DFT results

| crystal | space group | system | method | remark | result | observed |
|---|---|---|---|---|---|---|
| Co5Ge3Pd | Amm2, #38 | - | LDA | - | mean density of states in a window of roughly ±0.2 eV centred on E_F 1.140 states/eV per atom; spin polarization ratio near the Fermi energy -49.94 %; maximum site-projected spin moment 0.946 Bohr magnetons | - |
| BiMnNa | P4/nmm, #129 | - | r2SCAN | doubtful | m_e* 0.76 mₑ | - |
| CuNi | P3m1, #156 | 4 GPa | PBEsol | - | magnetic moment per atom 0.20 μB/atom | - |
| GeRh4TiZn2 | P4/mmm, #123 | - | HSE06 | without LO-TO splitting | highest Γ-point phonon frequency 296 cm⁻¹ | - |
| VIr4Fe3 | I4/mmm | - | BLYP | not the ground state; doubtful: it includes the strain energy of another functional's geometry | ΔH_f -0.18 eV per atom | - |
| AlGaK2S4 | C2, #5 | keeping the Rb2AlGaS4 lattice | HSE06 | - | calculated E_gap 3.99 eV | - |
| Nb7Pb | I4/mmm, #139 | - | TASK | - | mean density of states in a window of roughly ±0.2 eV centred on E_F 1.065 states/eV per atom | - |
| AgAuCu6In4 | P3m1, #156 | - | MACE-MPA-0 (machine-learned potential) | - | V/N 16.5 Å³ per atom | - |
| Al5CoFe4 | P4/mmm, #123 | - | PBEsol | - | mean density of states in a window of roughly ±0.2 eV centred on E_F 0.930 states/eV per atom; spin polarization ratio near the Fermi energy -66.67 %; maximum site-projected spin moment 0.735 Bohr magnetons; magnetocrystalline anisotropy energy E_MCA (positive favors an easy axis) 0.003 meV/atom; magnetocrystalline anisotropy energy per unit volume (positive values favor an easy axis) 0.042 MJ/m³; orbital contribution to the magnetic moment of the most magnetic element 0.040 Bohr magnetons | - |
| V3Mn5Co3Zn | P3m1 | - | SevenNet-l3i5 (machine-learned potential) | - | ΔH_f -0.11 eV per atom | - |
| O6Sb2Sn | C2/c, #15 | -1.6% isotropic strain within the (001) plane | SOGGA11 | - | V/N 13.0 Å³ per atom | - |
| AgPt4Sb3Sr2 | P-4m2, #115 | under uniaxial strain of -1.5% in the [001] direction | rVV10 | doubtful | mean density of states in a window of roughly ±0.2 eV centred on E_F 0.380 states/eV per atom | - |
| CdMnS2 | P-4m2, #115 | keeping the MnCoS2 lattice | LDA | - | magnetic moment per atom 0.93 μB/atom | - |
| HgZn3SSe3 | Cm | - | Stillinger-Weber (force field) | - | frequency of the lowest Γ-point optical mode (negative values denote imaginary frequencies) 61.43 cm⁻¹ | - |
| thortveitite-type O7Sc2Si2 | - | 2.5 GPa | HSE06 | - | calculated E_gap 6.44 eV | - |
| L10 NiPt | - | +1.2% isotropic strain within the (100) plane | r²SCAN+SOC | - | magnetic moment per atom 0.60 μB/atom | unstrained NiPt (disordered, Fm-3m): saturation moment per atom 0.25 μB (disordered, vibrating sample magnetometer) |
| Fe12Mn3Ni | Pm-3m | - | HSE06 | - | calculated E_gap 0.00 eV | - |
| V5Ru4Co | P4/mmm | -0.75% biaxial strain in the (001) plane | PBEsol | - | magnetic moment per atom 0.16 μB/atom | - |
| Cd5Se5TeZn | P3, #143 | - | Stillinger-Weber (force field) | - | elastic constant C44 26.98 GPa; polycrystalline Poisson's ratio ν (Hill average) 0.272; isotropic aggregate V_P 4.034 km s⁻¹; polycrystalline shear wave velocity 2.257 km s⁻¹; θ_D^el 247.1 K | - |
| Fe2Al3Ga | Fd-3m | on the lattice of Fe2Al3Si | LDA | - | mean density of states in a window of roughly ±0.4 eV centred on E_F 0.643 states/eV per atom | - |
| La3Pd4Cu4 | Immm | +1.5% uniaxial strain along [100], other dimensions held | r2SCAN | - | mean density of states in a window of roughly ±0.4 eV centred on E_F 0.427 states/eV per atom; ΔE vs. the undeformed cell 1.985 meV/atom; axial stress under uniaxial loading (tensile positive) 2.140 GPa | - |
| Cd3Hg2SeTe4 | R3m, #160 | - | Stillinger-Weber (force field) | - | G_VRH 18.93 GPa; Hill Young's modulus E_H 49.73 GPa; elastic constant C11 71.93 GPa; elastic constant C12 31.77 GPa; elastic constant C13 29.51 GPa; elastic constant C33 74.72 GPa | - |
| Ba2BiLuO6 | C2/m, #12 | - | sX-LDA | - | m_e* 0.35 mₑ | - |
| YRhH6 | R-3m | - | r2SCAN | - | calculated E_gap 1.46 eV | - |